First-principles data

Calculations on Ag3Au2 [P2/m] with r2SCAN yield an energy of formation of -0.06 eV/atom.
Calculations on Ni4Sc8Dy3 [Fm-3m] with PBE yield an energy of formation of -0.18 eV/atom.